Formula	System	Method	Remark	Trap level depth E_c − E_t for the +1/0 transition, relative to E_c of germanium [eV]	(+1/0) charge transition level above the VBM of amorphous SiO2 [eV]	Thermodynamic transition level (+1/0), energy below the conduction band minimum of amorphous SiO2 [eV]	Trap level depth E_c − E_t for the 0/-1 transition, relative to E_c of germanium [eV]
Si dangling bond back-bonded to two O and one Ge near the SiO2/Ge(001) interface	depth in a-SiO2 = 1.1 Å, relative to interface 2	HSE06 hybrid DFT	one site in one model; one charge is only metastable; a nearby site is lower; a lower state of another sort isn't counted; this method missed its lab check	-0.55	4.95	2.52	-0.26